Computed values

compound & space group & system & functional & remark & result \\
\hline
GaZnInO4 & R3m & on the lattice of GaCdInO4 & GGA-PBEsol & doubtful & hole mass (harmonic mean over directions) 0.831 m_e \\
HfGeTiO$_{6}$ & P3m1, trigonal & - & GGA-PBEsol & - & hole mass (harmonic mean over directions) 0.907 m_e \\
LaYSc$_{2}$O$_{6}$ & P4/mmm, tetragonal & - & revPBE & - & hole mass (harmonic mean over directions) 0.721 m_e \\
ordered Zr$_{0.5}$Ti$_{0.5}$O$_{2}$ & I$\bar{4}$m2, tetragonal & under biaxial strain of +2% in the (001) plane & WC & - & hole mass (harmonic mean over directions) 2.172 m_e \\
Sr2HfZrO6 & P4/mcc & - & GGA-PBEsol & doubtful & hole mass (harmonic mean over directions) 2.574 m_e \\
θ-aluminum oxide & - & under biaxial strain of -2% in the (001) plane & GGA-PBEsol & - & hole mass (harmonic mean over directions) 4.211 m_e; mean in-plane stress, positive in tension -7.229 GPa \\
melilite-type Sr$_{2}$MgGe$_{2}$O$_{7}$ & - & -0.5% [001] uniaxial strain & r²SCAN & doubtful & hole mass (harmonic mean over directions) 6.225 m_e \\
Tl$_{2}$BiAsSnS$_{6}$ & P3, trigonal & - & LDA & - & hole mass (harmonic mean over directions) 0.865 m_e \\
tin(IV) sulfide & I4/m, tetragonal & -1.5% [001] uniaxial strain & LDA & - & hole mass (harmonic mean over directions) 0.946 m_e; energy relative to the unstrained cell 1.628 meV/atom; uniaxial stress, positive in tension -1.339 GPa \\
molybdenum trisulphide & - & free-standing 2D crystal, uniaxial strain of -0.75% parallel to the shortest primitive vector & GGA-PBE & doubtful: the cells may differ in a second way, such as a distortion that only some of them made, so their differences needn't come from the stated change & hole mass (harmonic mean over directions) 7.041 m_e; energy relative to the unstrained cell 0.345 meV/atom \\
barium peroxide & Pnma, orthorhombic & 3 GPa & GGA-PBE & doubtful & hole mass (harmonic mean over directions) 2.451 m_e \\
Ge$_{3}$Hf$_{3}$N$_{8}$ & Imm2, orthorhombic & - & mBJ & doubtful & hole mass (harmonic mean over directions) 2.496 m_e \\
In$_{2}$GaAlO$_{6}$ & P$\bar{6}$m2, hexagonal & - & GGA-PBEsol & doubtful & hole mass (harmonic mean over directions) 1.775 m_e \\
InAl4P5 & R3m & -3% uniaxial strain along [0001], other dimensions held & SCAN & - & hole mass (harmonic mean over directions) 0.401 m_e; energy relative to the unstrained cell 10.68 meV/atom; uniaxial stress, positive in tension -5.292 GPa \\
t-barium tetrafluorostannate & - & - & PBE+D3(BJ) & doubtful & hole mass (harmonic mean over directions) 2.150 m_e \\
Ga$_{2}$AlPAs$_{2}$ & P3m1, trigonal & - & GGA-PBEsol & - & hole mass (harmonic mean over directions) 0.142 m_e \\
ordered Ga$_{0.8}$Al$_{0.2}$As & I$\bar{4}$, tetragonal & - & GGA-PBEsol & - & hole mass (harmonic mean over directions) 0.105 m_e \\
magnesium dichloride & P4$_{2}$/mnm, tetragonal & under biaxial strain of +1% in the (001) plane & GGA-PBEsol & - & hole mass (harmonic mean over directions) 1.594 m_e \\
BiSb3Se6 & - & sheet & PW91 & doubtful & hole mass (harmonic mean over directions) 1.154 m_e \\
MgCdZnO$_{3}$ & P3m1, trigonal & under biaxial strain of +2% in the (11$\bar{2}$0) plane & r²SCAN & - & hole mass (harmonic mean over directions) 1.111 m_e; energy relative to the unstrained cell 7.518 meV/atom; mean in-plane stress, positive in tension 5.624 GPa \\
W2Se3Te & P3m1 & +1% biaxial strain in the (0001) plane, other dimensions held & optB88-vdW & - & hole mass (harmonic mean over directions) 0.984 m_e; energy relative to the unstrained cell 2.754 meV/atom; mean in-plane stress, positive in tension 1.906 GPa \\
BaHgGeSe$_{4}$ & Ama2, orthorhombic & under +3.6% shear between [001] and [010] & GGA-PBEsol & - & hole mass (harmonic mean over directions) 0.748 m_e \\
HfSi$_{5}$N$_{8}$ & I$\bar{4}$, tetragonal & - & rev-vdW-DF2 & doubtful & hole mass (harmonic mean over directions) 2.093 m_e \\
LiCs2SbI6 & Fm-3m, #225 & - & r²SCAN & - & hole mass (harmonic mean over directions) 1.004 m_e \\
Ba$_{2}$ScNbO$_{6}$ & Pmm2, orthorhombic & - & GGA-PBE & - & hole mass (harmonic mean over directions) 1.636 m_e \\
cadmium pyrovanadate & Fd$\bar{3}$m, cubic & in the Cd$_{2}$Ta$_{2}$O$_{7}$ lattice & GGA-PBE & doubtful & hole mass (harmonic mean over directions) 0.964 m_e \\
LaScSb$_{2}$O$_{6}$ & R3m, rhombohedral & - & GGA-PBE & doubtful & hole mass (harmonic mean over directions) 2.656 m_e \\
BaPbF$_{2}$Cl$_{2}$ & R$\bar{3}$m, rhombohedral & - & GGA-PBE & doubtful & hole mass (harmonic mean over directions) 3.140 m_e \\
Pb$_{2}$OF$_{2}$ & C2/m, monoclinic & in the Sn$_{2}$OF$_{2}$ lattice & r²SCAN+rVV10 & doubtful & hole mass (harmonic mean over directions) 1.010 m_e \\
gallium(II) telluride & - & free-standing 2D crystal & vdW-DF-cx & doubtful & hole mass (harmonic mean over directions) 1.932 m_e \\
Hf5S2Se8 & P-3m1 & - & PBE+D3(BJ) & doubtful: the gap is so narrow that the bands may be inverted & hole mass (harmonic mean over directions) 0.260 m_e \\
Ga$_{2}$AlN$_{3}$ & Cm, monoclinic & under uniaxial strain of +3% in the [100] direction, other dimensions fixed & GGA-PBEsol & - & hole mass (harmonic mean over directions) 0.518 m_e; energy relative to the unstrained cell 10.29 meV/atom; uniaxial stress, positive in tension 9.925 GPa \\